First-principles data

[r2SCAN] LiInP2O7 (lithium indium diphosphate) (space group No. 4), at T = 300 K: median MFP of heat-carrying phonons = 46 nm, median group velocity of heat-carrying phonons = 3.0 km/s, median heat-carrier lifetime = 13 ps
[r2SCAN] Sr2Al2SiO7 (space group No. 4), at T = 600 K: median MFP of heat-carrying phonons = 19 nm, median group velocity of heat-carrying phonons = 3.4 km/s, median heat-carrier lifetime = 5.9 ps
[r2SCAN] Ca3NbN3 (space group No. 63), at T = 300 K: median MFP of heat-carrying phonons = 30 nm, median group velocity of heat-carrying phonons = 3.6 km/s, median heat-carrier lifetime = 7.3 ps
[r2SCAN] YCuSnSe3 (space group P21/m), at 300 K: median MFP of heat-carrying phonons = 17 nm, median group velocity of heat-carrying phonons = 1.7 km/s, median heat-carrier lifetime = 11 ps
[r2SCAN] MnAlSi (space group No. 107), at T = 300 K: median MFP of heat-carrying phonons = 29 nm, median group velocity of heat-carrying phonons = 4.5 km/s, median heat-carrier lifetime = 6.9 ps
[r2SCAN+U] InMoO4 (space group Cmmm), at 600 K: median MFP of heat-carrying phonons = 7.8 nm, median group velocity of heat-carrying phonons = 3.7 km/s, median heat-carrier lifetime = 1.9 ps
[r2SCAN] BaSr2AlO4F (space group No. 140), at T = 300 K: median MFP of heat-carrying phonons = 17 nm, median group velocity of heat-carrying phonons = 2.8 km/s, median heat-carrier lifetime = 5.7 ps
[r2SCAN] ordered Ba1.5Sr0.5Sn (space group No. 72), at T = 300 K: median MFP of heat-carrying phonons = 5.8 nm, median group velocity of heat-carrying phonons = 1.3 km/s, median heat-carrier lifetime = 4.5 ps
[r2SCAN] A15 Nb3Si, at T = 600 K: median MFP of heat-carrying phonons = 33 nm, median group velocity of heat-carrying phonons = 3.1 km/s, median heat-carrier lifetime = 9.5 ps
[r2SCAN+U+rVV10] CaMn3Cl8 (space group No. 166), at T = 300 K: median MFP of heat-carrying phonons = 17 nm, median group velocity of heat-carrying phonons = 2.4 km/s, median heat-carrier lifetime = 6.6 ps
[r2SCAN+rVV10] BaLa2Se4 (space group I-42d), at 600 K: median MFP of heat-carrying phonons = 6.1 nm, median group velocity of heat-carrying phonons = 2.0 km/s, median heat-carrier lifetime = 2.9 ps
[r2SCAN] Cu2HfTe3 (space group C2/m), at 600 K: median MFP of heat-carrying phonons = 25 nm, median group velocity of heat-carrying phonons = 1.7 km/s, median heat-carrier lifetime = 14 ps
[r2SCAN+rVV10] CdZn2Te3 (space group No. 9), at T = 300 K: median MFP of heat-carrying phonons = 180 nm, median group velocity of heat-carrying phonons = 1.9 km/s, median heat-carrier lifetime = 93 ps
[r2SCAN] 8H-SiC (space group P63mc), at 600 K: median MFP of heat-carrying phonons = 110 nm, median group velocity of heat-carrying phonons = 6.8 km/s, median heat-carrier lifetime = 18 ps
[r2SCAN] CuCoAlSe4 (space group No. 91), at T = 300 K: median MFP of heat-carrying phonons = 87 nm, median group velocity of heat-carrying phonons = 2.3 km/s, median heat-carrier lifetime = 36 ps
[r2SCAN] CdAs2O6 (cadmium metaarsenate) (space group No. 162), at T = 600 K: median MFP of heat-carrying phonons = 9.2 nm, median group velocity of heat-carrying phonons = 3.1 km/s, median heat-carrier lifetime = 3.6 ps
[r2SCAN+rVV10] Ba2GaSnP (space group P21/m), at 600 K: median MFP of heat-carrying phonons = 12 nm, median group velocity of heat-carrying phonons = 1.7 km/s, median heat-carrier lifetime = 7.1 ps
[r2SCAN+rVV10] BaSiAs2 (space group No. 122), at T = 600 K: median MFP of heat-carrying phonons = 5.6 nm, median group velocity of heat-carrying phonons = 2.0 km/s, median heat-carrier lifetime = 3.2 ps
[r2SCAN+rVV10] ordered Hg0.5Cd0.5Te (space group No. 160), at T = 300 K: median MFP of heat-carrying phonons = 15 nm, median group velocity of heat-carrying phonons = 1.3 km/s, median heat-carrier lifetime = 12 ps
[r2SCAN+rVV10] ZnSiSb2 (space group I-42d), at 300 K: median MFP of heat-carrying phonons = 450 nm, median group velocity of heat-carrying phonons = 2.3 km/s, median heat-carrier lifetime = 180 ps
[r2SCAN] Ag2BeGeO4 (space group No. 82), at T = 300 K: median MFP of heat-carrying phonons = 4.0 nm, median group velocity of heat-carrying phonons = 1.8 km/s, median heat-carrier lifetime = 3.6 ps
[r2SCAN] A15 Ta3Sn, at T = 600 K: median MFP of heat-carrying phonons = 5.8 nm, median group velocity of heat-carrying phonons = 2.0 km/s, median heat-carrier lifetime = 2.7 ps
[r2SCAN+U] BaLaBiNiO6 (space group No. 1), at T = 300 K: median MFP of heat-carrying phonons = 42 nm, median group velocity of heat-carrying phonons = 2.6 km/s, median heat-carrier lifetime = 13 ps
[r2SCAN] tetragonal LaOF (space group P4/nmm), at 300 K: median MFP of heat-carrying phonons = 14 nm, median group velocity of heat-carrying phonons = 2.8 km/s, median heat-carrier lifetime = 5.2 ps